Simulation summary

| Formula | Case | Functional | Remark | Result |
|---|---|---|---|---|
| dried a-SiO<sub>2</sub> slab with a free OH coverage of 1.4 nm⁻² and strained Si exposed at the surface | F atom (bonded to Hf, and to Si of the surface) of intact adsorbed HfF4, surface concentration Γ = 0.69 nm⁻² | r2SCAN on r2SCAN+rVV10 geometries | one small patch, and a learned potential made the glass; the surface is metastable, as it has a lower form; partly dissociated, with a bond stretched by over 18%; at best metastable, as a reacted form is lower | atoms-in-molecules (AIM) charge on F in the ground state -0.82 e; net Bader charge of the core-ionized fluorine atom, core-hole charge included -0.03 e; change in adsorbate Bader electron population from the ground state to the core-hole state (overestimates electron transfer) 0.18 |
| bare monoclinic HfO2(-111) | F atom (bonded to Mo; F-Mo 1.82 Å; one of 2 alike) of intact adsorbed MoF6, coverage 0.76 per nm² | r2SCAN on r2SCAN+rVV10 geometries | at best metastable, as a reacted form is lower; less sure, as electrons probably drifted into a level that the hole pulls down | net Bader charge of the core-ionized fluorine atom, core-hole charge included 0.06 e; change in adsorbate Bader electron population from the ground state to the core-hole state (overestimates electron transfer) 0.42 |
| wurtzite gallium(III) nitride | complex formed by a substitutional Ge impurity at the Ga site and an interstitial F atom, charge 0, atom: F with 1 Ge at 1.95 Å, 2 Ga at 1.99 Å and 6 N at 2.28 to 2.42 Å, part of the defect | r²SCAN | - | QTAIM atomic charge of F in the ground state -0.84 e |
| bare (001) surface of C54-TiSi<sub>2</sub> | F atom (in F3S; bonded to S; F-S 1.59 Å; one of 2 alike) of reacted SF6 (split into F3S (on Si) and 3 × F (on Ti)), surface concentration Γ = 0.64 nm⁻² | r2SCAN on r2SCAN+rVV10 geometries | the thin slab distorts; the surface is metastable, as it has a lower form; other products may be lower | atoms-in-molecules (AIM) charge on F in the ground state -0.67 e; net Bader charge of the core-ionized fluorine atom, core-hole charge included -0.01 e; change in adsorbate Bader electron population from the ground state to the core-hole state (overestimates electron transfer) 0.74 |